Compound & Space group & Case & Method & Result \\
\hline
As$_2$In$_7$P$_2$Sb$_3$ & Cm & Bi dopant on an As site (Bi$_{\mathrm{As}}$) (site 2 of 2), 1 in every 6 substituted & r²SCAN & calculated ε(lowest unoccupied) − ε(highest occupied) 0.000 eV \\
TiSi2-type Al$_2$Ru & - & Fe dopant on a Ru site (Fe$_{\mathrm{Ru}}$), 1 in every 16 substituted & vdW-DF-cx & calculated ε(lowest unoccupied) − ε(highest occupied) 0.060 eV \\
Pb8Sn2S5Se5 & P-1 & neutral S-on-Se antisite (site 1 of 3), 40-atom cell & rev-vdW-DF2 & calculated ε(lowest unoccupied) − ε(highest occupied) 0.000 eV \\
AlO$_5$SrV & C2/c & neutral vanadium vacancy (Vac$_{\mathrm{V}}$), 32-atom host supercell & DD-RSH-CAM & calculated ε(lowest unoccupied) − ε(highest occupied) 2.366 eV; net spin magnetization integrated over the cell 1 Bohr magnetons; max. atomic spin moment m$_s$ 0.493 Bohr magnetons \\